DFT results

## ScHf2CN2 (P4/nmm)
r2SCAN meta-GGA results
mean atomic volume: 11.8 Å3/atom

## BaAc4NiS4 (Cmcm)
r2SCAN meta-GGA results
ΔH_f: -1.87 eV/atom